- LaN2 (space group I4/mmm): DFT (PBEsol) DOS within ~0.4 eV of E_F 0.576 states/eV per atom
- tetragonal MoW2Ta (space group P4/mmm), Nb_{Ta} center, 1 in 8: DFT (PBEsol) DOS within ~0.4 eV of E_F 0.435 states/eV per atom
- monoclinic Mo3W2TaC3 (space group Cm), neutral Va_{Mo} center (site 2 of 3), 27-atom cell: r2SCAN meta-GGA DOS within ~0.4 eV of E_F 0.407 states/eV per atom
- tetragonal La3Mg4 (space group I4/mmm): r2SCAN meta-GGA DOS within ~0.4 eV of E_F 0.941 states/eV per atom
- trigonal Al2Pd4Mg3 (space group P-3m1), neutral Al_{Pd} center (8-fold site), 36-atom cell: AM05 DOS within ~0.4 eV of E_F 0.327 states/eV per atom
- CoNiGe (space group Pmc21), neutral Ge vacancy (next to 3 Co and 7 Ni), 24-atom cell: DFT (PBEsol) DOS within ~0.4 eV of E_F 0.991 states/eV per atom, spin polarization ratio near the Fermi energy -17.63 %, total magnetization of the cell 3.494 Bohr magnetons, highest spin moment of any atom 1.118 Bohr magnetons
- Pt3Ge2Si2 (space group P-1): DFT (PBEsol) DOS within ~0.4 eV of E_F 0.303 states/eV per atom
- tetragonal PdLaGeN (space group P4/nmm), O_{N} center, 1 in 8: DFT (PBEsol) DOS within ~0.4 eV of E_F 0.387 states/eV per atom